AgNS2 [Imm2] / TPSS / electronic density of states near the Fermi level (within about 0.2 eV) 0.397 states/eV per atom / avg. Fermi velocity v<sub>F</sub> 5.090 10⁵ m/s